Relaxed structures from a DFT study of Zn on B's site in BN (F-43m)

They can include metastable forms and reference structures, such as a clean host or a free molecule. Learned potentials proposed many of the starting structures, and made any amorphous part.

A periodic cell (B107N108Zn, net moment 1 μB), relaxed in HSE06:
216
Lattice="0 10.8294 0 -10.8294 0 0 0 0 10.8294" pbc="T T T"
B -3.611 0.002 0.001
B -1.807 5.416 0.001
B -10.828 7.218 0.002
B -3.622 7.207 0.004
B -5.413 9.022 0.001
B -1.835 8.994 0.032
N -6.315 0.904 0.904
N -2.713 0.901 0.901
N -8.095 2.735 0.908
N -4.516 2.711 0.903
N -0.905 2.715 0.901
N -9.925 4.515 0.904
N -6.313 4.516 0.903
N -2.712 4.516 0.904
N -8.118 6.313 0.903
N -4.52 6.309 0.904
N -0.905 6.314 0.906
N -9.928 8.116 0.901
N -6.314 8.117 0.904
N -2.74 8.09 0.911
N -8.115 9.925 0.901
N -4.515 9.925 0.906
N -9.771 1.058 1.051
N -1.042 9.788 1.063
B -5.413 -0.001 1.807
B -7.204 1.811 1.81
B -3.611 1.804 1.804
B -0.009 1.836 1.834
B -9.018 3.625 1.809
B -5.413 3.612 1.805
B -1.81 3.614 1.806
B -7.217 5.416 1.805
B -3.614 5.413 1.807
B -0.001 5.416 1.807
B -9.026 7.218 1.804
B -5.417 7.215 1.808
B -1.814 7.205 1.816
B -7.216 9.02 1.806
B -3.624 9.015 1.816
B -0.032 8.986 1.84
B -8.994 10.821 1.834
B -1.843 10.797 1.84
N -8.097 0.91 2.732
N -4.516 0.903 2.711
N -0.904 0.901 2.712
N -9.919 2.732 2.731
N -6.313 2.711 2.711
N -2.709 2.708 2.708
N -8.118 4.516 2.711
N -4.514 4.511 2.709
N -0.905 4.514 2.711
N -9.926 6.313 2.711
N -6.318 6.315 2.709
N -2.714 6.309 2.714
N -8.122 8.12 2.708
N -4.52 8.115 2.714
N -0.908 8.084 2.746
N -9.929 9.925 2.712
N -6.315 9.924 2.711
N -2.745 9.921 2.746
B -0.001 -0.001 3.613
B -9.019 1.81 3.624
B -5.413 1.806 3.611
B -1.809 1.805 3.612
B -7.218 3.612 3.612
B -3.612 3.61 3.61
B -0.006 3.622 3.622
B -9.024 5.417 3.611
B -5.416 5.414 3.61
B -1.809 5.413 3.614
B -7.22 7.218 3.61
B -3.614 7.216 3.615
B -0.004 7.205 3.625
B -9.024 9.02 3.612
B -5.416 9.02 3.614
B -1.815 9.014 3.625
B -7.207 10.823 3.622
B -3.625 10.825 3.625
N -9.925 0.904 4.514
N -6.314 0.904 4.516
N -2.712 0.904 4.516
N -8.119 2.711 4.516
N -4.514 2.709 4.511
N -0.905 2.71 4.514
N -9.926 4.515 4.516
N -6.317 4.512 4.512
N -2.711 4.512 4.512
N -8.121 6.315 4.511
N -4.515 6.315 4.514
N -0.905 6.309 4.521
N -9.926 8.118 4.516
N -6.317 8.118 4.512
N -2.713 8.116 4.522
N -8.119 9.924 4.514
N -4.521 9.925 4.521
N -0.904 9.925 4.515
B -9.022 -0.001 5.416
B -1.807 0.001 5.416
B -7.218 1.806 5.416
B -3.613 1.807 5.412
B -0.001 1.807 5.416
B -9.024 3.612 5.416
B -5.415 3.611 5.414
B -1.809 3.614 5.413
B -7.219 5.414 5.414
B -3.612 5.415 5.415
B -0.003 5.415 5.415
B -9.022 7.216 5.412
B -5.414 7.218 5.415
B -1.807 7.217 5.419
B -7.215 9.021 5.413
B -3.612 9.022 5.419
B 0.001 9.023 5.416
B -5.415 10.827 5.415
N -8.119 0.903 6.313
N -4.519 0.905 6.31
N -0.904 0.905 6.315
N -9.926 2.711 6.313
N -6.318 2.709 6.315
N -2.714 2.714 6.31
N -8.121 4.511 6.315
N -4.515 4.514 6.315
N -0.904 4.521 6.309
N -9.925 6.31 6.31
N -6.316 6.315 6.315
N -2.709 6.318 6.318
N -8.115 8.116 6.31
N -4.511 8.12 6.318
N -0.902 8.12 6.317
N -9.924 9.925 6.315
N -6.309 9.925 6.309
N -2.709 9.927 6.317
B -10.828 0.002 7.219
B -3.621 0.003 7.208
B -9.025 1.804 7.218
B -5.417 1.808 7.216
B -1.813 1.816 7.206
B -7.219 3.61 7.217
B -3.614 3.615 7.215
B -0.003 3.626 7.204
B -9.022 5.413 7.216
B -5.414 5.415 7.218
B -1.807 5.419 7.217
B -10.827 7.209 7.208
B -7.215 7.216 7.215
B -3.609 7.221 7.221
B -9.013 9.017 7.206
B -5.41 9.022 7.217
B -1.803 9.027 7.222
B -7.204 10.826 7.204
N -9.928 0.902 8.118
N -6.314 0.904 8.117
N -2.737 0.912 8.093
N -8.122 2.708 8.12
N -4.52 2.714 8.115
N -0.908 2.746 8.085
N -9.925 4.516 8.117
N -6.317 4.512 8.118
N -2.713 4.521 8.116
N -8.115 6.31 8.115
N -4.511 6.318 8.12
N -0.903 6.317 8.12
N -9.918 8.093 8.093
N -6.308 8.116 8.116
N -2.705 8.124 8.124
N -8.084 9.922 8.085
N -4.513 9.927 8.12
N -0.897 9.932 8.124
B -5.413 0.001 9.022
B -1.833 0.028 8.999
B -7.215 1.807 9.02
B -3.624 1.817 9.016
B -0.029 1.842 8.988
B -9.023 3.614 9.02
B -5.416 3.615 9.02
B -1.815 3.626 9.014
B -7.215 5.413 9.02
B -3.612 5.419 9.022
B 0.001 5.416 9.022
B -9.013 7.206 9.016
B -5.41 7.217 9.022
B -1.803 7.222 9.027
B -10.802 8.997 8.999
B -7.203 9.015 9.014
B -3.608 9.027 9.027
B -8.987 10.801 8.988
N -1.039 1.069 9.792
N -9.761 9.79 9.792
N -8.114 0.902 9.925
N -4.515 0.906 9.925
N -9.927 2.715 9.925
N -6.315 2.711 9.924
N -2.745 2.746 9.922
N -8.118 4.515 9.924
N -4.52 4.521 9.925
N -0.904 4.515 9.925
N -9.924 6.314 9.925
N -6.308 6.309 9.925
N -2.71 6.316 9.927
N -8.083 8.084 9.922
N -4.513 8.12 9.927
N -0.898 8.121 9.933
N -6.314 9.925 9.925
N -2.708 9.932 9.933
B -7.214 0 10.828
B -8.99 1.839 10.823
B -5.413 1.808 10.828
B -1.844 1.843 10.8
B -7.206 3.624 10.824
B -3.625 3.626 10.826
B 0 3.615 10.828
B -9.021 5.416 10.828
B -5.414 5.415 10.828
B -7.203 7.204 10.826
B -8.987 8.985 10.8
Zn -0.023 10.807 10.809

A periodic cell (B107N108Zn, charge +1, net moment 2 μB), relaxed in HSE06:
216
Lattice="0 10.8294 0 -10.8294 0 0 0 0 10.8294" pbc="T T T"
B -3.615 -0.001 0.001
B -8.982 1.848 0.003
B -1.838 1.837 0.001
B -3.622 3.623 0.005
B -5.414 5.415 0.003
B -1.807 5.416 0.001
B -7.206 7.207 0.005
B -3.626 7.204 0.005
B -0.001 7.215 0.001
B -8.992 8.991 0.001
B -5.414 9.022 0.001
B -1.847 8.983 0.034
Zn -0.02 10.81 0.021
N -6.315 0.905 0.903
N -2.71 0.899 0.902
N -8.088 2.742 0.908
N -4.513 2.71 0.903
N -0.901 2.711 0.901
N -9.925 4.515 0.903
N -6.311 4.519 0.904
N -2.71 4.514 0.904
N -8.12 6.316 0.903
N -4.521 6.308 0.905
N -0.905 6.315 0.905
N -9.931 8.12 0.902
N -6.316 8.119 0.904
N -2.745 8.085 0.91
N -8.118 9.928 0.901
N -4.515 9.925 0.905
N -9.767 1.062 1.036
N -1.05 9.78 1.05
B -5.413 -0.001 1.807
B -7.203 1.814 1.81
B -3.613 1.805 1.808
B -0.001 1.837 1.838
B -9.015 3.627 1.81
B -5.412 3.614 1.808
B -1.81 3.615 1.81
B -7.216 5.417 1.808
B -3.615 5.412 1.81
B -0.001 5.416 1.807
B -9.024 7.216 1.808
B -5.417 7.215 1.81
B -1.816 7.203 1.816
B -7.214 9.019 1.81
B -3.626 9.013 1.816
B -0.034 8.983 1.846
B -8.992 10.828 1.838
B -1.847 10.795 1.847
N -8.096 0.913 2.732
N -4.515 0.903 2.71
N -0.902 0.899 2.71
N -9.916 2.734 2.732
N -6.311 2.713 2.712
N -2.708 2.707 2.708
N -8.117 4.519 2.712
N -4.513 4.511 2.71
N -0.904 4.514 2.71
N -9.927 6.314 2.71
N -6.318 6.316 2.71
N -2.714 6.308 2.714
N -8.123 8.122 2.708
N -4.521 8.115 2.714
N -0.91 8.085 2.744
N -9.931 9.928 2.71
N -6.316 9.925 2.71
N -2.744 9.92 2.744
B -0.001 -0.001 3.615
B -9.017 1.812 3.624
B -5.412 1.806 3.612
B -1.808 1.805 3.613
B -7.216 3.613 3.612
B -3.612 3.61 3.612
B -0.005 3.623 3.622
B -9.023 5.418 3.612
B -5.415 5.414 3.612
B -1.81 5.412 3.615
B -7.219 7.218 3.612
B -3.615 7.214 3.615
B -0.005 7.204 3.625
B -9.024 9.021 3.613
B -5.417 9.02 3.615
B -1.816 9.013 3.626
B -7.206 10.824 3.622
B -3.626 10.825 3.625
N -9.925 0.905 4.514
N -6.312 0.905 4.516
N -2.71 0.903 4.515
N -8.117 2.713 4.516
N -4.512 2.709 4.512
N -0.903 2.71 4.513
N -9.924 4.517 4.516
N -6.316 4.513 4.513
N -2.71 4.511 4.513
N -8.121 6.317 4.512
N -4.515 6.315 4.515
N -0.905 6.308 4.521
N -9.927 8.119 4.515
N -6.318 8.12 4.513
N -2.714 8.115 4.521
N -8.12 9.926 4.513
N -4.521 9.925 4.521
N -0.905 9.925 4.515
B -9.021 0.001 5.413
B -1.807 -0.001 5.413
B -10.828 1.809 5.413
B -7.215 1.808 5.415
B -3.612 1.806 5.412
B -9.021 3.614 5.415
B -5.414 3.611 5.414
B -1.808 3.614 5.412
B -7.219 5.415 5.414
B -3.612 5.414 5.415
B -0.003 5.415 5.414
B -9.023 7.218 5.412
B -5.415 7.217 5.415
B -1.81 7.215 5.417
B -7.216 9.022 5.412
B -3.615 9.02 5.417
B -0.001 9.022 5.413
B -5.414 10.826 5.414
N -8.117 0.905 6.313
N -4.516 0.905 6.312
N -0.903 0.905 6.315
N -9.924 2.712 6.313
N -6.316 2.71 6.316
N -2.712 2.712 6.311
N -8.12 4.514 6.316
N -4.513 4.513 6.316
N -0.904 4.518 6.311
N -9.924 6.313 6.312
N -6.316 6.316 6.316
N -2.71 6.316 6.318
N -8.117 8.118 6.311
N -4.513 8.119 6.318
N -0.904 8.119 6.316
N -9.925 9.926 6.315
N -6.311 9.926 6.311
N -2.71 9.925 6.316
B -10.828 0.002 7.211
B -7.202 0.004 7.202
B -9.018 1.811 7.211
B -5.415 1.808 7.215
B -1.81 1.814 7.202
B -10.826 3.627 7.202
B -7.217 3.613 7.217
B -3.612 3.613 7.216
B -9.021 5.415 7.215
B -5.414 5.415 7.219
B -1.808 5.417 7.216
B -7.216 7.217 7.216
B -3.612 7.218 7.219
B -0.005 7.207 7.206
B -9.015 9.02 7.202
B -5.412 9.022 7.216
B -1.81 9.019 7.214
B -3.622 10.824 7.206
N -9.924 0.905 8.113
N -6.313 0.905 8.117
N -2.732 0.913 8.096
N -8.119 2.71 8.119
N -4.516 2.713 8.117
N -0.908 2.742 8.088
N -9.924 4.517 8.117
N -6.316 4.514 8.12
N -2.712 4.518 8.117
N -8.117 6.313 8.117
N -4.512 6.317 8.121
N -0.903 6.316 8.12
N -9.917 8.098 8.096
N -6.311 8.118 8.117
N -2.708 8.122 8.123
N -8.088 9.922 8.088
N -4.513 9.926 8.12
N -0.901 9.928 8.118
B -5.413 0.001 9.021
B -7.211 1.811 9.018
B -3.624 1.812 9.017
B -0.002 1.848 8.982
B -9.018 3.618 9.018
B -5.415 3.614 9.021
B -1.81 3.627 9.015
B -10.828 5.416 9.021
B -7.215 5.415 9.021
B -3.612 5.418 9.023
B -9.017 7.205 9.017
B -5.412 7.217 9.023
B -1.809 7.216 9.024
B -7.203 9.02 9.015
B -3.613 9.021 9.024
B -0.002 8.991 8.992
B -8.982 10.827 8.981
B -1.838 10.828 8.992
N -1.037 1.062 9.767
N -9.767 9.793 9.767
N -8.113 0.905 9.924
N -4.514 0.905 9.925
N -9.924 2.716 9.924
N -6.313 2.712 9.924
N -2.732 2.734 9.916
N -8.117 4.517 9.924
N -4.516 4.517 9.924
N -0.903 4.515 9.925
N -9.925 6.316 9.925
N -6.312 6.313 9.924
N -2.71 6.314 9.927
N -8.096 8.098 9.916
N -4.515 8.119 9.927
N -0.902 8.12 9.931
N -6.315 9.926 9.925
N -2.71 9.928 9.931
B -7.211 0.002 10.827
B -5.413 1.809 10.828
B -10.828 3.618 10.827
B -7.202 3.627 10.826
B -9.021 5.416 10.828

A periodic cell (B107N108Zn, net moment 1 μB), relaxed in HSE06:
216
Lattice="0 10.8294 0 -10.8294 0 0 0 0 10.8294" pbc="T T T"
B -3.611 0.002 0.001
B -1.807 5.416 0
B -10.827 7.218 0.001
B -3.622 7.207 0.003
B -5.413 9.022 0
B -1.835 8.994 0.031
N -6.314 0.904 0.903
N -2.713 0.901 0.9
N -8.094 2.735 0.908
N -4.516 2.711 0.902
N -0.904 2.715 0.9
N -9.925 4.515 0.903
N -6.313 4.516 0.902
N -2.712 4.516 0.903
N -8.118 6.313 0.902
N -4.52 6.309 0.904
N -0.904 6.314 0.905
N -9.928 8.116 0.9
N -6.313 8.117 0.903
N -2.739 8.09 0.91
N -8.114 9.925 0.9
N -4.515 9.925 0.905
N -9.771 1.058 1.05
N -1.041 9.788 1.062
B -5.413 -0.001 1.806
B -7.204 1.811 1.809
B -3.611 1.804 1.803
B -0.009 1.836 1.833
B -9.018 3.625 1.809
B -5.413 3.612 1.804
B -1.809 3.614 1.805
B -7.217 5.416 1.804
B -3.614 5.413 1.807
B -0.001 5.416 1.806
B -9.025 7.218 1.803
B -5.416 7.215 1.807
B -1.814 7.205 1.815
B -7.215 9.02 1.805
B -3.624 9.015 1.815
B -0.032 8.986 1.839
B -8.993 10.82 1.833
B -1.843 10.797 1.839
N -8.097 0.91 2.731
N -4.516 0.903 2.71
N -0.904 0.901 2.711
N -9.919 2.732 2.731
N -6.313 2.711 2.71
N -2.709 2.708 2.707
N -8.118 4.516 2.71
N -4.514 4.511 2.708
N -0.905 4.514 2.71
N -9.926 6.313 2.71
N -6.318 6.315 2.708
N -2.714 6.309 2.714
N -8.121 8.12 2.707
N -4.52 8.115 2.714
N -0.908 8.084 2.745
N -9.928 9.925 2.711
N -6.315 9.924 2.71
N -2.745 9.921 2.745
B 0 -0.001 3.612
B -9.019 1.81 3.623
B -5.413 1.806 3.61
B -1.809 1.805 3.611
B -7.217 3.612 3.611
B -3.611 3.61 3.609
B -0.006 3.622 3.621
B -9.023 5.417 3.61
B -5.415 5.414 3.61
B -1.809 5.413 3.613
B -7.219 7.218 3.609
B -3.613 7.216 3.614
B -0.004 7.205 3.624
B -9.024 9.02 3.611
B -5.416 9.02 3.613
B -1.815 9.014 3.624
B -7.207 10.823 3.621
B -3.624 10.825 3.624
N -9.925 0.904 4.513
N -6.314 0.904 4.515
N -2.711 0.904 4.515
N -8.118 2.711 4.515
N -4.514 2.709 4.51
N -0.905 2.71 4.513
N -9.925 4.515 4.515
N -6.317 4.512 4.511
N -2.711 4.512 4.512
N -8.12 6.315 4.51
N -4.514 6.315 4.513
N -0.904 6.309 4.52
N -9.925 8.118 4.515
N -6.317 8.118 4.511
N -2.713 8.116 4.521
N -8.119 9.924 4.513
N -4.52 9.925 4.52
N -0.904 9.925 4.514
B -9.022 -0.001 5.415
B -1.806 0.001 5.415
B -7.217 1.806 5.415
B -3.613 1.807 5.411
B 0 1.807 5.415
B -9.023 3.612 5.415
B -5.415 3.61 5.413
B -1.808 3.614 5.412
B -7.219 5.414 5.413
B -3.611 5.415 5.414
B -0.002 5.415 5.414
B -9.022 7.216 5.411
B -5.414 7.218 5.414
B -1.807 7.217 5.418
B -10.828 9.023 5.415
B -7.215 9.021 5.412
B -3.612 9.022 5.418
B -5.414 10.827 5.414
N -8.118 0.903 6.313
N -4.519 0.905 6.309
N -0.904 0.905 6.314
N -9.926 2.711 6.313
N -6.318 2.709 6.314
N -2.713 2.714 6.309
N -8.12 4.511 6.314
N -4.514 4.514 6.314
N -0.904 4.521 6.308
N -9.924 6.31 6.309
N -6.315 6.315 6.314
N -2.709 6.318 6.317
N -8.115 8.116 6.309
N -4.511 8.12 6.317
N -0.902 8.12 6.316
N -9.924 9.925 6.314
N -6.308 9.925 6.308
N -2.709 9.927 6.316
B -10.827 0.002 7.218
B -3.62 0.003 7.208
B -9.025 1.804 7.217
B -5.416 1.808 7.215
B -1.812 1.816 7.205
B -7.219 3.61 7.216
B -3.613 3.615 7.215
B -0.003 3.625 7.203
B -9.021 5.413 7.215
B -5.414 5.415 7.217
B -1.807 5.419 7.216
B -10.826 7.209 7.208
B -7.214 7.216 7.215
B -3.608 7.221 7.22
B -9.013 9.017 7.205
B -5.41 9.022 7.216
B -1.802 9.027 7.222
B -7.204 10.826 7.203
N -9.928 0.901 8.117
N -6.313 0.904 8.116
N -2.736 0.912 8.092
N -8.121 2.708 8.119
N -4.519 2.714 8.114
N -0.907 2.746 8.084
N -9.925 4.516 8.116
N -6.317 4.512 8.117
N -2.713 4.521 8.115
N -8.115 6.31 8.114
N -4.511 6.318 8.119
N -0.902 6.317 8.119
N -9.917 8.093 8.092
N -6.308 8.116 8.115
N -2.705 8.124 8.124
N -8.083 9.922 8.084
N -4.512 9.927 8.119
N -0.897 9.932 8.123
B -5.413 0.001 9.021
B -1.832 0.028 8.998
B -7.215 1.806 9.019
B -3.624 1.817 9.015
B -0.028 1.842 8.987
B -9.023 3.614 9.019
B -5.416 3.615 9.019
B -1.814 3.626 9.014
B -10.828 5.416 9.021
B -7.214 5.413 9.019
B -3.612 5.419 9.021
B -9.012 7.205 9.015
B -5.41 7.217 9.021
B -1.802 7.222 9.026
B -10.801 8.997 8.998
B -7.203 9.015 9.014
B -3.607 9.027 9.026
B -8.987 10.801 8.987
N -1.039 1.069 9.791
N -9.76 9.79 9.791
N -8.114 0.902 9.924
N -4.515 0.906 9.924
N -9.927 2.715 9.924
N -6.314 2.711 9.923
N -2.745 2.746 9.921
N -8.118 4.515 9.923
N -4.52 4.521 9.924
N -0.904 4.515 9.924
N -9.923 6.314 9.924
N -6.308 6.309 9.924
N -2.709 6.316 9.926
N -8.083 8.084 9.921
N -4.513 8.12 9.926
N -0.897 8.121 9.932
N -6.314 9.925 9.924
N -2.708 9.932 9.932
B -7.214 0 10.827
B -8.99 1.839 10.822
B -5.413 1.808 10.827
B -1.844 1.843 10.799
B -7.205 3.624 10.823
B -3.625 3.626 10.825
B 0 3.615 10.827
B -9.021 5.416 10.827
B -5.414 5.415 10.827
B -7.203 7.204 10.825
B -8.986 8.985 10.799
Zn -0.022 10.807 10.808

A periodic cell (B107N108Zn, charge -1), relaxed in HSE06:
216
Lattice="0 10.8294 0 -10.8294 0 0 0 0 10.8294" pbc="T T T"
B -8.997 1.832 0.032
B -7.206 3.623 0.003
B -3.623 7.206 0.003
B -1.832 8.997 0.033
N -6.314 0.905 0.904
N -2.712 0.9 0.899
N -8.085 2.744 0.908
N -4.515 2.711 0.902
N -0.9 2.712 0.899
N -9.924 4.515 0.904
N -6.309 4.52 0.903
N -2.711 4.515 0.902
N -8.118 6.314 0.902
N -4.52 6.309 0.903
N -0.905 6.314 0.904
N -9.929 8.117 0.899
N -6.314 8.118 0.902
N -2.744 8.085 0.908
N -8.117 9.929 0.899
N -4.515 9.924 0.904
N -9.779 1.05 1.049
N -1.05 9.779 1.049
B -8.997 0.034 1.831
B -5.414 0 1.805
B -10.795 1.832 1.831
B -7.207 1.814 1.813
B -3.607 1.801 1.8
B -9.015 3.622 1.813
B -5.411 3.612 1.805
B -1.801 3.607 1.8
B -7.217 5.418 1.805
B -3.612 5.412 1.805
B 0 5.415 1.805
B -9.028 7.222 1.8
B -5.417 7.217 1.805
B -1.814 7.207 1.813
B -7.222 9.028 1.8
B -3.622 9.015 1.813
B -0.034 8.997 1.831
B -1.832 10.795 1.831
N -8.085 0.908 2.743
N -4.515 0.903 2.71
N -0.9 0.9 2.711
N -9.921 2.744 2.743
N -6.309 2.714 2.713
N -2.706 2.706 2.705
N -8.115 4.52 2.713
N -4.512 4.512 2.709
N -0.903 4.515 2.71
N -9.926 6.314 2.71
N -6.317 6.317 2.709
N -2.714 6.309 2.713
N -8.123 8.123 2.705
N -4.52 8.115 2.713
N -0.909 8.085 2.743
N -9.929 9.929 2.711
N -6.314 9.926 2.71
N -2.744 9.92 2.743
B -7.206 0.004 3.622
B 0 0 3.607
B -9.015 1.814 3.621
B -5.411 1.807 3.611
B -1.801 1.801 3.606
B -10.825 3.623 3.622
B -7.216 3.613 3.612
B -3.608 3.608 3.607
B -9.022 5.418 3.611
B -5.414 5.415 3.609
B -1.806 5.412 3.611
B -7.221 7.221 3.607
B -3.613 7.216 3.612
B -0.004 7.206 3.622
B -9.028 9.028 3.606
B -5.417 9.023 3.611
B -1.814 9.015 3.621
B -3.623 10.825 3.622
N -9.924 0.905 4.514
N -6.309 0.904 4.519
N -2.711 0.903 4.514
N -8.115 2.714 4.519
N -4.512 2.709 4.511
N -0.903 2.711 4.514
N -9.925 4.52 4.519
N -6.315 4.514 4.513
N -2.71 4.512 4.511
N -8.12 6.317 4.511
N -4.514 6.315 4.513
N -0.904 6.309 4.519
N -9.926 8.118 4.514
N -6.317 8.119 4.511
N -2.714 8.115 4.519
N -8.118 9.926 4.514
N -4.52 9.925 4.519
N -0.905 9.924 4.514
B -9.023 0 5.413
B -5.414 0 5.413
B -1.806 0 5.413
B -7.217 1.807 5.417
B -3.612 1.807 5.41
B 0 1.806 5.414
B -9.023 3.612 5.417
B -5.414 3.611 5.413
B -1.806 3.612 5.41
B -7.218 5.415 5.413
B -3.61 5.415 5.413
B 0 5.415 5.413
B -9.022 7.217 5.41
B -5.414 7.219 5.413
B -1.806 7.217 5.416
B -7.217 9.023 5.41
B -3.612 9.023 5.416
B 0 9.023 5.413
N -8.118 0.903 6.314
N -4.52 0.904 6.308
N -0.905 0.905 6.313
N -9.926 2.711 6.314
N -6.317 2.709 6.316
N -2.714 2.714 6.308
N -8.12 4.512 6.316
N -4.514 4.514 6.314
N -0.904 4.52 6.308
N -9.925 6.309 6.308
N -6.315 6.315 6.314
N -2.71 6.317 6.316
N -8.115 8.115 6.308
N -4.512 8.119 6.316
N -0.903 8.118 6.313
N -9.924 9.924 6.313
N -6.309 9.925 6.308
N -2.711 9.926 6.313
B -3.623 0.005 7.205
B 0 0 7.22
B -9.028 1.801 7.221
B -5.417 1.807 7.216
B -1.814 1.814 7.206
B -7.221 3.608 7.22
B -3.613 3.613 7.215
B -0.004 3.623 7.205
B -9.022 5.412 7.216
B -5.414 5.415 7.217
B -1.806 5.418 7.216
B -10.825 7.206 7.205
B -7.216 7.216 7.215
B -3.608 7.221 7.22
B -9.015 9.015 7.206
B -5.411 9.023 7.216
B -1.801 9.028 7.221
B -7.206 10.825 7.205
N -9.929 0.9 8.116
N -6.315 0.903 8.117
N -2.744 0.908 8.084
N -8.123 2.706 8.122
N -4.52 2.714 8.114
N -0.909 2.744 8.084
N -9.926 4.515 8.117
N -6.317 4.512 8.119
N -2.714 4.52 8.114
N -8.115 6.309 8.114
N -4.512 6.317 8.119
N -0.903 6.314 8.117
N -9.921 8.085 8.084
N -6.309 8.115 8.114
N -2.706 8.123 8.122
N -8.085 9.92 8.084
N -4.515 9.926 8.117
N -0.9 9.929 8.116
B -5.414 0 9.022
B -1.832 0.034 8.996
B -7.222 1.801 9.027
B -3.622 1.814 9.014
B -0.034 1.832 8.996
B -9.028 3.607 9.027
B -5.417 3.612 9.021
B -1.814 3.622 9.014
B -7.217 5.412 9.021
B -3.612 5.418 9.021
B 0 5.415 9.022
B -9.015 7.207 9.014
B -5.411 7.217 9.021
B -1.801 7.222 9.027
B -10.795 8.997 8.996
B -7.207 9.015 9.014
B -3.607 9.028 9.027
B -8.997 10.795 8.996
N -1.05 1.05 9.778
N -9.779 9.779 9.778
N -8.117 0.9 9.928
N -4.515 0.905 9.923
N -9.929 2.712 9.928
N -6.315 2.711 9.925
N -2.744 2.744 9.92
N -8.118 4.515 9.925
N -4.52 4.52 9.924
N -0.905 4.515 9.923
N -9.924 6.314 9.923
N -6.309 6.309 9.924
N -2.711 6.314 9.925
N -8.085 8.085 9.92
N -4.515 8.118 9.925
N -0.9 8.117 9.928
N -6.314 9.924 9.923
N -2.712 9.929 9.928
B -7.221 0 10.828
B -3.608 0 10.828
Zn 0 -0.001 10.828
B -5.414 1.806 10.828
B -1.832 1.832 10.794
B -3.623 3.623 10.824
B 0 3.608 10.828
B -9.023 5.415 10.828
B -5.414 5.415 10.828
B -1.806 5.415 10.828
B -7.206 7.206 10.824
B 0 7.221 10.828
B -8.997 8.997 10.794
B -5.414 9.023 10.828
